Q: What does r²SCAN + Landauer transport give for Zn at the Σ7(321)[-111] symmetric tilt GB in fcc Ir (on Ir sites, solute coverage 3.62 atoms/nm²) (remark: this method missed its lab check on pure metals' clean boundaries; may not be converged)?
A: The change in specific resistance relative to the clean grain boundary is 0.035 fΩ m², the area-normalized resistance is 0.790 fΩ m², the mean electron reflection probability is 61.3 % and the Landauer conductance per unit area is 0.7757 ×10¹⁵ S/m².

Q: What does PBEsol + spin-orbit coupling + Landauer transport give for the bcc W Σ3 (111)[1-10] symmetric tilt GB with H at the boundary (interstitial site, solute coverage 5.75 atoms/nm²) (remark: the same calculation in r2SCAN missed its lab check on pure metals' clean boundaries; may not be converged)?
A: The change in specific resistance relative to the clean grain boundary is 0.030 fΩ m², the area-normalized resistance is 1.48 fΩ m², the mean electron reflection probability is 53.9 % and the Landauer conductance per unit area is 0.3650 ×10¹⁵ S/m².

Task: estimate the PBEsol + Landauer transport result for Zn at the Σ9 symmetric tilt GB in fcc Rh with boundary plane (221) and tilt axis [1-10] (on Rh sites, solute coverage 4.62 atoms/nm²) (remark: the same calculation in r2SCAN missed its lab check on pure metals' clean boundaries; may not be converged).
Answer: change in specific resistance relative to the clean grain boundary 0.171 fΩ m², area-normalized resistance 0.578 fΩ m², mean electron reflection probability 56.5 % and Landauer conductance per unit area 0.9768 ×10¹⁵ S/m²

Task: estimate the r²SCAN + Landauer transport result for Ni substituted for Ti at the (131) twin boundary in TiSi₂ (C54 structure) (2.74 solute atoms per nm², with a the shortest axis and c the longest) (remark: this method missed its lab check on pure metals' clean boundaries; may not be converged).
Answer: change in specific resistance relative to the clean grain boundary 0.34 fΩ m², area-normalized resistance 2.28 fΩ m², mean electron reflection probability 58.7 % and Landauer conductance per unit area 0.2575 ×10¹⁵ S/m²

Task: estimate the LAK + Landauer transport result for Zn solute at the (11-24)[1-100] STGB in hcp Ru (on Ru sites, solute coverage 3.1 atoms/nm²) (remark: the same calculation in r2SCAN missed its lab check on pure metals' clean boundaries; may not be converged).
Answer: change in specific resistance relative to the clean grain boundary -0.055 fΩ m², area-normalized resistance 0.694 fΩ m², mean electron reflection probability 55.1 % and Landauer conductance per unit area 0.7939 ×10¹⁵ S/m²